{"compound": "hafnium indium nitride (Hf₆InN)", "space_group": "R3̄, No. 148", "system": "(101̄1) face", "method": "r²SCAN", "γ_surf [J/m²]": 1.95}
{"compound": "strontium cobalt ruthenium oxide (SrCoRuO₅)", "space_group": "C2/c, No. 15", "system": "(1 1 2̄) face", "method": "r²SCAN", "remark": "perhaps lowered by a distortion", "γ_surf [J/m²]": 0.87}
{"compound": "calcium copper arsenide (CaCuAs)", "space_group": "P6₃/mmc, No. 194", "system": "(101̄3) face", "method": "r2SCAN+rVV10", "γ_surf [J/m²]": 1.18}
{"compound": "Cu2InGaTe4", "space_group": "I-4", "system": "(100) surface", "method": "r2SCAN+rVV10", "γ_surf [J/m²]": 0.70}
{"compound": "LiRb₂SbCl₆", "space_group": "Fm3̄m, No. 225", "system": "(1 0 0) face", "method": "r²SCAN", "γ_surf [J/m²]": 0.17}
{"compound": "intermetallic Au₂RhIn", "space_group": "P4/mmm, No. 123", "system": "(1 1 2) face", "method": "r²SCAN", "γ_surf [J/m²]": 1.06}
{"compound": "rubidium copper sulfide (RbCu₂S₃)", "space_group": "C2/m, No. 12", "system": "(1 0 0) face", "method": "r²SCAN", "remark": "perhaps lowered by a distortion", "γ_surf [J/m²]": 0.11}
{"compound": "niobium gallium carbide (Nb₄GaC₂)", "space_group": "P6₃/mmc, No. 194", "system": "(101̄1) face", "method": "r²SCAN", "γ_surf [J/m²]": 2.48}
{"compound": "monoclinic ZnAs₂", "system": "(1 0 0) face", "method": "r2SCAN+rVV10", "γ_surf [J/m²]": 0.55}
{"compound": "niobium iron germanide (NbFe₆Ge₆)", "space_group": "P6/mmm, No. 191", "system": "(101̄0) face", "method": "r²SCAN", "γ_surf [J/m²]": 1.47}
{"compound": "neodymium vanadium germanide (NdVGe₃)", "space_group": "P6₃/mmc, No. 194", "system": "(303̄1) face", "method": "r²SCAN", "γ_surf [J/m²]": 1.24}
{"compound": "hafnium copper silicide (Hf₄CuSi₄)", "space_group": "C2/m, No. 12", "system": "(1 1 2̄) face", "method": "r²SCAN", "γ_surf [J/m²]": 1.82}
{"compound": "Ga₄GeS₄", "space_group": "Pa3̄, No. 205", "system": "(1 1 1) face", "method": "r²SCAN", "γ_surf [J/m²]": 0.64}
{"compound": "TiMoN2", "space_group": "P4/mmm", "system": "(210) surface", "method": "r²SCAN", "remark": "perhaps lowered by a distortion", "γ_surf [J/m²]": 1.38}
{"compound": "C15 Mo₂Zr", "system": "(2 1 1) face", "method": "r²SCAN", "γ_surf [J/m²]": 2.82}
{"compound": "wolframite-type NiMoO4", "space_group": "P2/c", "system": "(111) surface", "method": "r2SCAN+U", "γ_surf [J/m²]": 0.75}
{"compound": "titanium tin oxide (Ti₅Sn₃O)", "space_group": "P6₃/mcm, No. 193", "system": "(112̄2) face", "method": "r²SCAN", "γ_surf [J/m²]": 1.33}
{"compound": "rosiaite-type CaSb₂O₆", "system": "(21̄1̄2) face", "method": "r²SCAN", "γ_surf [J/m²]": 1.16}
{"compound": "α-Si3N4", "space_group": "P31c", "system": "(10-12) surface", "observed": "Si3N4 (phase not stated): mean surface energy 1.8 J/m² (clean powder)", "method": "r²SCAN", "γ_surf [J/m²]": 2.94}
{"compound": "Ni2GeO4", "space_group": "Fd-3m", "system": "(111) surface", "method": "r²SCAN", "γ_surf [J/m²]": 1.92}
{"compound": "Ti3Ni4As4", "space_group": "Immm", "system": "(110) surface", "method": "r²SCAN", "γ_surf [J/m²]": 1.02}
{"compound": "magnesium osmium oxide (MgOsO₄)", "space_group": "Cmmm, No. 65", "system": "(3 1 1) face", "method": "r²SCAN", "γ_surf [J/m²]": 1.08}
{"compound": "half-Heusler LiMgP", "space_group": "F-43m", "system": "(331) surface", "method": "r2SCAN+rVV10", "γ_surf [J/m²]": 0.92}
{"compound": "CsCaPO4", "space_group": "P21/m", "system": "(001) surface", "method": "r²SCAN", "γ_surf [J/m²]": 0.19}